Calculated properties

| crystal | case | theory | remark | equilibrium charge state for any Fermi level position in the Si gap [e] |
|---|---|---|---|---|
| Si dangling bond (backed by two Si and one O) with added O near the interface of HfSiO4 on Si(001) | 0.6 Å deep in Si, interface 2, bottom Si(001)/HfSiO4 interface | HISS | one site in one model; shallow levels aren't counted; a lower structure may be missing; the passivant also bonds to other atoms; includes a wider rearrangement of the stack | -1 |
| Si-Si + 2F complex at a regular bond near the Si4O5N2/Si(001) interface | d_int = 0.1 Å (in a-Si4O5N2, from interface #2) | DFT-HSE06 | one site in one model; shallow levels aren't counted | 0.00 |
| N dangling bond (back-bonded to two Si atoms) with added F near the Si2N2O/Si(001) interface | d_int = 4.6 Å (in a-Si2N2O, from interface #1) | DFT-r2SCAN | one site in one model; shallow levels aren't counted; a lower structure may be missing | 0.00 |
| a regular Si atom (as a self-trapping site) near the interface of SiO2 on Si(001) | 4.0 Å into the amorphous SiO2 from interface 2, at a site bonded to 4 O | TASK | one site in one model; shallow levels aren't counted | 0.00 |
| NH2-containing Si_3≡Si dangling-bond site near the Al2O3/Si(001) interface | 0.9 Å inside the Si from interface 1, where its top (001) surface meets Al2O3 | DFT-r2SCAN | one site in one model; shallow levels aren't counted; a lower structure may be missing; the passivant also bonds to other atoms; its depth differs with its charge | 0.00 |
| Hf on Si's site near the interface of Hf0.5Zr0.5O2/SiO2 on Si(001) | 0.8 Å into the amorphous SiO2 from interface 2, the first interface of SiO2 with Hf0.5Zr0.5O2, at a site bonded to 4 O | DFT-HSE06 | one site in one model; shallow levels aren't counted | 0.00 |